Q: What does r2SCAN+rVV10 give for AlH4NNa4 in P3m1, #156?
A: The formation energy is -0.47 eV per atom.

Task: estimate the r2SCAN+U result for CrFeGd2O6 in P21/c, #14.
Answer: formation energy -2.98 eV per atom